Calculated properties

Formula; Symmetry; Case; Method; Remark; Result
tetragonal Ba2GaNbO6; P4/mmm, No. 123; -2.4% uniaxial strain along [100]; TASK; doubtful; effective mass of electrons 0.46 m0
tetragonal CsO4Rb2Re; I-42m, No. 121; -; LDA; -; effective mass of electrons 0.87 m0
InO; Immm; -; HSE06; -; bulk modulus B0 99 GPa
Ba4SiF4; C2/m; -; PET-MAD-S 1.6 (machine-learned potential); without LO-TO splitting; highest Γ-point phonon frequency 289 1/cm